First-principles data

1. K2Sr2Ir2O9 [P-3m1]: r2SCAN calculated minimum vertical gap between the valence and conduction bands 0.68 eV
2. BiCoZr [F-43m]: HSE06 calculated minimum vertical gap between the valence and conduction bands 2.27 eV
3. vacancy-ordered double perovskite TiRb2I6: HSE06 calculated minimum vertical gap between the valence and conduction bands 1.74 eV
4. ThPO4F [P2_1/m]: HSE06 calculated minimum vertical gap between the valence and conduction bands 7.07 eV
5. MnSnF6 [Fm-3m]: r2SCAN calculated minimum vertical gap between the valence and conduction bands 2.10 eV
6. silver bismuth diselenide [P6_3mc]: HSE06 calculated minimum vertical gap between the valence and conduction bands 1.22 eV
7. Pd6As2Se11 [P1]: HSE06 calculated minimum vertical gap between the valence and conduction bands 1.68 eV
8. TaRb2SbO6 [P-6m2]: HSE06 calculated minimum vertical gap between the valence and conduction bands 4.30 eV
9. Fe2Cs4S5 [P-1]: HSE06 calculated minimum vertical gap between the valence and conduction bands 2.85 eV
10. Fe2SrSe4 [I422]: r2SCAN calculated minimum vertical gap between the valence and conduction bands 1.32 eV
11. PbLiNaO3 [C2/c]: HSE06 calculated minimum vertical gap between the valence and conduction bands 1.97 eV
12. AuTlI2 [C2/m]: HSE06 calculated minimum vertical gap between the valence and conduction bands 3.57 eV, volumetric mass density 5.66 g cm⁻³
13. Rb2FeCl4 [I4/mmm]: r²SCAN+U+rVV10 calculated minimum vertical gap between the valence and conduction bands 3.40 eV
14. Rb2TeS2 [Pmmn]: HSE06 calculated minimum vertical gap between the valence and conduction bands 1.94 eV
15. GaIn2NaF6 [Fm-3m]: PBE calculated minimum vertical gap between the valence and conduction bands 3.29 eV
16. LuAgF4 [I4_1/amd]: r²SCAN+rVV10 calculated minimum vertical gap between the valence and conduction bands 2.82 eV
17. RbNaN2O6 [R3m]: HSE06 calculated minimum vertical gap between the valence and conduction bands 4.80 eV
18. SnAs2O7 [P212121]: r²SCANh calculated minimum vertical gap between the valence and conduction bands 3.81 eV, calculated E_g^SOC 3.81 eV, volumetric mass density 4.15 g cm⁻³, energy above the lowest-energy combination of other phases 77 meV atom⁻¹
19. ZnSrPF [P4/nmm]: HSE06 calculated minimum vertical gap between the valence and conduction bands 1.71 eV
20. Pd3K2S6 [C2/m]: HSE06 calculated minimum vertical gap between the valence and conduction bands 1.97 eV
21. RhNiF4 [C2/m]: r²SCAN+U calculated minimum vertical gap between the valence and conduction bands 1.47 eV
22. wurtzite-derived Mg2SbN3 [Cmc21]: HSE06 calculated minimum vertical gap between the valence and conduction bands 2.70 eV
23. LaB3O6 [R3], no spin: PBE calculated minimum vertical gap between the valence and conduction bands 4.55 eV
24. TlV2O5 [Cc]: HSE06 calculated minimum vertical gap between the valence and conduction bands 2.94 eV